the study of adsorption in HSE06 (starting from r2SCAN's structures) gives the (100) surface of SrCa3Hf4O12 in Pm (remark: on one of two sides that nearly tie) a ΔE_F* (HSE06) of 0.69 eV.

the study of adsorption in HSE06 (starting from r2SCAN's structures) predicts that Sc3Al5O12(110) in Ia-3d has a ΔE_F* (HSE06) of -0.73 eV.

the study of adsorption in HSE06 (starting from r2SCAN's structures) gives a (001) slab of SrSc2O4 (strontium scandate) in Cmcm a ΔE_F* (HSE06) of -0.003 eV.

the study of adsorption in HSE06 (starting from r2SCAN's structures) gives Sc4In2O9(01-12) in P-3c1 a ΔE_F* (HSE06) of 1.12 eV.

the study of adsorption in HSE06 (starting from r2SCAN's structures) predicts that MgSc2O4(100) in Fd-3m has a ΔE_F* (HSE06) of 1.09 eV.

the study of adsorption in HSE06 (starting from r2SCAN's structures) gives the (101) surface of Ba3AlO5 in I4/mcm a ΔE_F* (HSE06) of -0.09 eV.

the study of adsorption in HSE06 (starting from r2SCAN's structures) gives a (0001) slab of MgZrO3 (magnesium zirconate) in R-3 (slab: large) a ΔE_F* (HSE06) of 2.02 eV.

the study of adsorption in HSE06 (starting from r2SCAN's structures) predicts that a (100) slab of CaO (calcia) has a ΔE_F* (HSE06) of 1.17 eV.

the study of adsorption in HSE06 (starting from r2SCAN's structures) gives BaMgO2(01-12) in P3121 a ΔE_F* (HSE06) of -1.104 eV.

the study of adsorption in HSE06 (starting from r2SCAN's structures) gives the (001) surface of tetragonal BaO2 in I4/mmm (slab: large) a ΔE_F* (HSE06) of 1.221 eV.

the study of adsorption in HSE06 (starting from r2SCAN's structures) predicts that Ca2Zr3O8(100) in C2/m has a ΔE_F* (HSE06) of 1.95 eV.

the study of adsorption in HSE06 (starting from r2SCAN's structures) gives Y3AlO6(100) in Cmc21 a ΔE_F* (HSE06) of -0.312 eV.

the study of adsorption in HSE06 (starting from r2SCAN's structures) predicts that Y3GaO6(100) in Cmc21 has a ΔE_F* (HSE06) of -0.10 eV.

the study of adsorption in HSE06 (starting from r2SCAN's structures) gives BaSr2O3(10-12) in P-3m1 a ΔE_F* (HSE06) of 0.50 eV.

the study of adsorption in HSE06 (starting from r2SCAN's structures) gives the (101) surface of Ba3Y2O6 in I4/mmm a ΔE_F* (HSE06) of 0.401 eV.

the study of adsorption in HSE06 (starting from r2SCAN's structures) predicts that a (010) slab of CaAl2O4 (monocalcium aluminate) in P21/m has a ΔE_F* (HSE06) of 1.27 eV.